DFT results

2H-moly disulfide, As on the Mo site by DFT-HSE06 -> dNN(As–S) at q = 0 2.39 Å, displacement of As from the lattice site in charge state 0 0.06 Å, dNN(As–S) at q = -1 2.37 Å, displacement of As from the lattice site in charge state -1 0.25 Å, dNN(As–S) at q = -2 2.44 Å, displacement of As from the lattice site in charge state -2 0.01 Å
zinc blende cadmium monosulfide, As on the S site by DFT-HSE06 -> dNN(As–S) at q = +5 2.26 Å, displacement of As from the lattice site in charge state +5 2.23 Å, dNN(As–S) at q = +3 2.28 Å, displacement of As from the lattice site in charge state +3 1.68 Å, dNN(As–S) at q = +1 2.35 Å, displacement of As from the lattice site in charge state +1 0.70 Å
zinc-blende ZnS (F-43m), As on S's site by DD-RSH-CAM -> dNN(As–S) at q = +2 2.28 Å, displacement of As from the lattice site in charge state +2 0.63 Å, dNN(As–Zn) at q = +1 2.45 Å, displacement of As from the lattice site in charge state +1 0.09 Å, dNN(As–Zn) at q = 0 2.38 Å, displacement of As from the lattice site in charge state 0 0.07 Å
2H-tungsten(IV) sulfide (P6₃/mmc), interstitial As by DFT-HSE06 -> dNN(As–S) at q = +2 2.46 Å, dNN(As–S) at q = +1 2.49 Å, dNN(As–S) at q = -1 2.05 Å